r²SCAN predicts that trigonal K₂Tl₄O₇ (#162) has a mean Bader charge (K) of 0.87 e, a mean Bader charge (Tl) of 1.52 e and a mean Bader charge (O) of -1.11 e.

r²SCAN gives rhombohedral Ta₂Cr₃Ge (#166) an absorption of a small sphere in water (400 to 700 nm) of 11 μm²/μm³ and an absorption of a small sphere in water (700 to 1350 nm) of 3.4 μm²/μm³.

r²SCAN predicts that monoclinic Ce(AsO₄)Cl (#12) has a mean Bader basin volume (Ce) of 15.6 Å³, a mean Bader basin volume (As) of 7.8 Å³, a mean Bader basin volume (O) of 15.4 Å³ and a mean Bader basin volume (Cl) of 28.7 Å³.

r²SCAN predicts that YbAu3Ga7 (R-3c) has a plasma frequency of 3.72 eV, a rms Fermi velocity of 4.68 ×10⁵ m/s, a resistivity times mean free path of 17.6 ×10⁻¹⁶ Ω m², a lowest plasma frequency of 3.00 eV, a highest plasma frequency of 4.03 eV and a resistivity times mean free path along best axis of 15.8 ×10⁻¹⁶ Ω m².

r²SCAN gives Mg2Mn3ScS8 (C2/m) a resistivity times mean free path along worst axis of 156 ×10⁻¹⁶ Ω m² and a spin polarisation of current of 16 %.

r²SCAN gives rhombohedral RuRh₂Pt (#166) a states at Fermi level with spin-orbit coupling of 0.94 per eV per atom and a cohesive energy with spin-orbit coupling of 5.46 eV/atom.

r²SCAN gives IrSbAs (P21/c) an electron mass (at 11° from a) of 0.53 m_e, an electron mass (along b) of 1.1 m_e and an electron mass (at 11° from the normal to the ab plane) of 2.0 m_e.

HSE gives triclinic PuSe₂Br₂ (#2) a calculated band gap of 0.89 eV.